Simulation summary

Formula & Symmetry & System & Theory & Remark & Result & experiment \\
\hline
Ta$_2$Hf$_5$ & I4/mmm & - & optB88-vdW & - & average volume per atom 21.0 Å³/atom & - \\
Hg2Ag3 & C2/m & on the lattice of Au2Ag3 & MACE-MPA-0 (machine-learned potential) & - & lowest q = 0 optical phonon frequency ν$_{opt}$ (minus sign if imaginary) 73.20 cm⁻¹ & - \\
W$_2$NbS$_3$Se$_3$ & Cm & - & rev-vdW-DF2 & doubtful: it includes the strain energy of another functional's geometry & formation enthalpy -0.86 eV/atom & - \\
AgAlCOCl4 & P-1 & - & r²SCAN+rVV10 & doubtful: it includes the strain energy of another functional's geometry & formation enthalpy -1.22 eV/atom & - \\
ScAuAg & I4mm & - & DFT (PBEsol) & - & lowest q = 0 optical phonon frequency ν$_{opt}$ (minus sign if imaginary) 114.8 cm⁻¹; phonon-induced electrical resistivity parallel to the basal plane at 300 K 9.396 μΩ·cm; phonon-limited resistivity along the c axis at 300 K 10.62 μΩ·cm; λ$_{ep}$ 0.152; electron MFP at 300 K 17.35 nm & - \\
CuP & Cmcm & - & PET-OMAD-S (machine-learned potential) & - & average volume per atom 14.6 Å³/atom & - \\
Sc$_8$Te$_7$S$_5$ & C2 & keeping the Sc$_8$Se$_7$S$_5$ lattice & DFT (PBEsol) & - & density of states within about 0.4 eV of the Fermi energy 0.171 states/eV per atom & - \\
CsRbLi2ZrSe4 & P2 & - & PET-OMAD-S+D3(BJ) (machine-learned potential) & - & bulk modulus 22 GPa & - \\
Mg$_2$HfTiO$_6$ & R3 & -0.75% axial strain in the [0001] direction & SevenNet-0 (machine-learned potential) & - & strain energy per atom 0.390 meV atom⁻¹; uniaxial stress (tension positive) -1.496 GPa & - \\
LiScSSe & P3m1 & - & PET-OMat-S (machine-learned potential) & - & single-crystal elastic constant C44 3.46 GPa; VRH Poisson's ratio 0.367 & - \\
La$_3$Rh$_2$In$_3$ & P$\bar{6}$2m & - & DFT (PBEsol) & - & single-crystal elastic constant C33 93.64 GPa; single-crystal elastic constant C44 36.78 GPa; VRH Poisson's ratio 0.340; v$_L$ (polycrystal) 3.693 km/s; isotropic aggregate V$_S$ 1.820 km/s; elastic Debye temperature θ$_D$ 208.9 K & - \\
HfZr$_2$Ti$_3$Nb$_3$Ga$_3$ & Cmm2 & - & hybrid DFT (HSE06) & - & average volume per atom 18.1 Å³/atom & - \\
InAsS$_4$ & I$\bar{4}$ & - & r²SCAN+D4 & - & average volume per atom 25.5 Å³/atom & - \\
D1a MoNi$_4$ & - & - & DFT (LDA) & - & density of states within about 0.2 eV of the Fermi energy 0.990 states/eV per atom & - \\
SrRh$_2$SiAs & I4mm & - & hybrid DFT (HSE06) & without LO-TO splitting & maximum zone-center phonon frequency (no LO-TO splitting) 333 cm⁻¹ & - \\
Al$_3$In$_2$As$_5$ & Imm2 & - & DFT (PBEsol) & without LO-TO splitting & maximum zone-center phonon frequency (no LO-TO splitting) 350 cm⁻¹ & - \\
AuInTe2 & I-42m & - & DFT (PBEsol) & doubtful & mean clamped-ion dielectric constant 9.970; mean long-wavelength refractive index 3.157 & AuInTe2 (amorphous): refractive index 3.8 (film, at 650 nm) \\
InGaAlP$_3$ & P3m1 & - & DFT (LDA) & - & electron effective mass m* 0.11 m_0 & - \\
Nb$_3$Se$_2$Te$_4$ & P3m1 & - & BEEF-vdW & - & average volume per atom 27.4 Å³/atom & - \\
Hf2CS MAX phase & P63/mmc & - & DFT (PBEsol) & - & average volume per atom 14.5 Å³/atom & - \\
Al$_2$TeSe$_4$ & I4/m & - & DFT (PBEsol) & doubtful & electron effective mass m* 0.25 m_0 & - \\
SnGeS$_4$ & I$\bar{4}$ & biaxially strained by +3% in the (100) plane & DFT (LDA) & - & average volume per atom 24.3 Å³/atom & - \\
MgZn3Se2Te2 & P3m1 & at 4 GPa & DFT (r2SCAN) & - & average volume per atom 25.0 Å³/atom & - \\
K$_2$PtS$_2$ & Cmc2$_1$ & under 3 GPa & DFT (r2SCAN) & - & largest K–ligand distance in the first coordination shell 4.089 angstrom; volumetric strain -6.615 % & - \\